First-principles data

PET-OMAD-S (machine-learned potential) gives the (110) surface of chalcopyrite AgAlSe₂ (4.2 Å thin film) a surface energy of 0.34 J/m2.
DFT-PBEsol predicts that a (110)-oriented film of HfSnS₄ (slab thickness ca. 8 Å, Miller indices {100} referred to the underlying cubic lattice) has a lattice constant a of 7.302 Å, a lattice constant b of 7.302 Å, a mean distance to the nearest neighbour of 2.439 Å and a height between the outermost atoms of 5.892 Å.
DFT-PBE gives YCuZn₂ [Fm3̄m, no. 225] a bulk modulus of 77 GPa.
rVV10 gives the (112̄0) surface of WC-type NbN (8.8 Å thin film) (remark: doubtful: it includes the strain energy of another functional's geometry) a surface energy of 3.19 J/m2.
SCAN predicts that ZrPdNi₂Si₄ [Pm, no. 6] (remark: doubtful: it includes the strain energy of another functional's geometry) has a formation energy of -0.48 eV/atom.
DFT-PBE predicts that the (110) surface of ZnTe [F-43m] (19.7 Å film) has an electron affinity of 3.75 eV. In the lab, ZnTe (F-43m) shows an electron affinity of 3.5 eV (approximate value).
MACE-MPA-0 (machine-learned potential) predicts that Mg₅HgSSe₅ [Cm, no. 8] has a volume of 27.2 Å³/atom.
DFT (LDA) gives the (010) surface of Y₂Sc₃AlN₆ [C2/m, no. 12] (14.6 Å thin film) (remark: doubtful: it includes the strain energy of another functional's geometry) a surface energy of 2.66 J/m2.
DFT-PBE predicts that Cu₃Ni₅ [I4/mmm, no. 139] has a lattice constant a of 5.013 Å and a lattice constant c of 7.154 Å.
DFT-PBEsol predicts that the (100) surface of rutile SnO₂ [P4₂/mnm, no. 136] (9.5 Å thin film) has a mean distance to the nearest neighbour of 2.033 Å, a distance between the film's outermost nuclei of 9.276 Å and a shortest distance between two atoms of 2.005 Å.
rVV10 predicts that a 2D form of HfZrSe₂Te₂ [P2/m, no. 10] (1 monolayer) has a formation energy of -0.93 eV/atom.
r2SCAN+rVV10 predicts that WMo3SeTe7 [P3m1] has a calculated widest gap near the Fermi level of 0.438 eV and a calculated gap between filled and empty levels of 0.438 eV.
DFT (LDA) predicts that ScGaIn₂O₆ [R3, no. 146] has an electron effective mass of 0.27 m_e.
DFT-PBEsol gives the (001) surface of CrB-type CaSi [Cmcm] (3.9 Å film) a density of states within about 0.2 eV of the Fermi level of 1.223 states/eV per atom.
hybrid DFT (HSE06) gives the (010) surface of ZrTiO4 [P2/c] (11.0 Å film) an ionization potential of 6.80 eV.
DFT-PBEsol gives TiVGe₂Si₂ [F222, no. 22] a formation energy of -0.48 eV/atom.